{"formula": "AlH(CH3)2_ads → AlH(CH3)_ads + CH3_ads on the Al/Sc-terminated (111) face of Al3Sc (areal density of preadsorbed Sc = 10.3 nm⁻²)", "case": "lateral cell area: 1.16 nm²", "xc": "harmonic transition-state theory on RPBE//rev-vdW-DF2", "remark": "the program warned about an electronic state; further bonds break past the saddle", "log10 of the reaction probability per incident gas molecule at 300 °C": 0.0}